Simulation summary

FeB-type HfSi(1 0 0) surface (space group Pnma, #62), d_slab = 6.8 Å / LDA / average nearest-neighbor distance ⟨d_NN⟩: 2.505 Å / vertical distance between the film's topmost and bottommost nuclei: 5.167 Å / smallest interatomic separation: 2.399 Å
HgTe (space group F-43m), (110) surface, 9.4 Å film / HSEsol / computed band gap: 1.14 eV [lab value: bulk HgTe (F-43m): band gap = 0.0 eV (300 K)]
ordered PtGe0.5Si0.5, (100) slab, thickness ≈ 8 Å, indexed as {110} in the underlying tetragonal cell / PBEsol / N(E) within ~0.2 eV of E_F: 0.285 states/eV per atom
trigonal As1 Cl1 Ti1 (space group P3m1, #156), two-dimensional structure, thickness of 3 layers / PBE+D3(BJ) / average nearest-neighbor distance ⟨d_NN⟩: 2.504 Å / distance between the outermost atomic planes: 14.97 Å / average interlayer distance d: 5.950 Å